DFT results

[hybrid DFT (HSE06)] RhLa3O6 (R-3, No. 148): atomic volume = 15.4 Å³ per atom
[DFT (r2SCAN)] TaTiGe (P4/nmm, No. 129): density = 9.79 g/cc, cohesive energy E_c = 5.99 eV atom⁻¹, DOS at E_F = 0.572 per eV per atom
[r²SCAN+rVV10] Fe3NiAs4 (Pm), (210) surface: surface energy σ = 1.23 J m-2
[r²SCAN+rVV10] In2Au2Sr (Pnma, No. 62): total magnetic moment per atom = 0.00 μ_B/atom